Calculated properties

P-6m2 NbN(10-10) on Fm-3m Li2Te(111), fit 2 by r2SCAN+rVV10 with HSE06 band edges (remark: this method failed a lab check: a barrier's change between two metals on one substrate) => Φ$_{Bn}$ 2.87 eV, Φ$_{Bp}$ 0.0456 eV
indium/SiGe (110) contact by r2SCAN with HSE06 band edges => Φ$_{Bn}$ 0.881 eV, Φ$_{Bp}$ 0.153 eV
film of Co$_2$MnSi (110) on hexagonal silicon nitride (10$\bar{1}$0) by r2SCAN+rVV10 with HSE06 band edges (remark: this method failed a lab check: a barrier's change between two metals on one substrate) => Φ$_{Bn}$ 3.75 eV, Φ$_{Bp}$ 2.04 eV
monolayer PtTe2 on WSi2(110) by r2SCAN+rVV10 with HSE06 band edges (remark: this method failed a lab check: a barrier's change between two contacts, against spectra) => Φ$_{Bn}$ 0.810 eV, Φ$_{Bp}$ -0.159 eV
P42/mnm MoO2(100) on P63mc AlN(11-20) by r2SCAN+rVV10 with HSE06 band edges (remark: this method failed a lab check: a barrier's change between two metals on one substrate) => Φ$_{Bn}$ 3.41 eV, Φ$_{Bp}$ 2.23 eV
film of nickel (100) on indium fluoride (10$\bar{1}$4), fit 2 by r2SCAN+rVV10 with HSE06 band edges (remark: this method failed a lab check: a barrier's change between two metals on one substrate) => Φ$_{Bn}$ 1.60 eV, Φ$_{Bp}$ 4.83 eV
P-3m1 SiTe2(0001) on Fm-3m Li2Te(111) by r2SCAN+rVV10 with HSE06 band edges (remark: this method failed a lab check: a barrier's change between two metals on one substrate) => Φ$_{Bn}$ 2.90 eV, Φ$_{Bp}$ 0.0233 eV
europium/boron arsenide (110) contact by r2SCAN with HSE06 band edges (remark: this method failed a lab check: a barrier's change between two contacts on one III–V crystal; this method failed a lab check: a barrier's change between two nitrides or other such compounds on Si or Ge) => Φ$_{Bn}$ 1.38 eV, Φ$_{Bp}$ 0.379 eV